## α-cristobalite SiO2(101) with 4.9 single silanols per nm², band of the C-C stretch of CH3 bonded to C (mixed with the N-C stretch of CH2 bonded to C and N; the lower in wavenumber of 2 such; one mode per cell) at the reacting site after the step O-H* + Hf(NEtMe)4 → O-Hf(NEtMe)3* + HNEtMe, 1.6 nm² cell
r2SCAN+rVV10 results
remark: the product may have lower forms
average interatomic distance in the bonds that stretch: 1.524 Å
bond-parallel Cartesian force constant k_∥ between the two bonded atoms: 17.6 eV/Å²
share of the assigned vibration in the band: 28 %